DFT results

[DFT-r2SCAN] MnRuIrGa [R3m], neutral point defect Ir_Ga, 32-atom cell: density of states within about 0.4 eV of the Fermi energy = 0.575 states/eV per atom, spin polarisation near the Fermi level = -5.96 %, net μ_spin per cell = 0.712 μB, largest local magnetic moment (spin contribution) = 3.585 μB
[AM05] Cr3Si-type Mo3Al: density of states within about 0.4 eV of the Fermi energy = 0.447 states/eV per atom
[DFT (LDA)] Nb4TaIr11 [Ama2], far pair: density of states within about 0.4 eV of the Fermi energy = 0.525 states/eV per atom
[r2SCAN+SOC] Sr3Mg4Au4 [Immm]: density of states within about 0.4 eV of the Fermi energy = 0.453 states/eV per atom
[SOGGA] Ta2Rh3 [Fdd2], neutral point defect v_Rh (site 1 of 2), 30-atom cell: density of states within about 0.4 eV of the Fermi energy = 0.689 states/eV per atom
[MS-B86bl] HfZr5B3N2 [Cm]: density of states within about 0.4 eV of the Fermi energy = 0.406 states/eV per atom
[DFT-r2SCAN] Y2MnSi2 [C2/m]: density of states within about 0.4 eV of the Fermi energy = 0.403 states/eV per atom, largest local magnetic moment (spin contribution) = 3.594 μB
[AM05] marcasite-type ruthenium dinitride: density of states within about 0.4 eV of the Fermi energy = 0.501 states/eV per atom
[r2SCAN+rVV10] Y2Pd5Cu5 [Pmmm], point defect Cd_Pd (next to 4 Cu, 5 Pd and 3 Y), 1 in 10: density of states within about 0.4 eV of the Fermi energy = 0.364 states/eV per atom
[r2SCAN+SOC] WMn2 [P63/mmc], point defect Fe_Mn (site 1 of 2), 1 in 24: density of states within about 0.4 eV of the Fermi energy = 1.152 states/eV per atom
[r2SCAN+rVV10] La8SiSb5Bi2 [I-42d], far pair: density of states within about 0.4 eV of the Fermi energy = 0.465 states/eV per atom
[GAM] Sc2MoAl3 [R-3m], point defect Nb_Sc, 1 in 16: density of states within about 0.4 eV of the Fermi energy = 0.717 states/eV per atom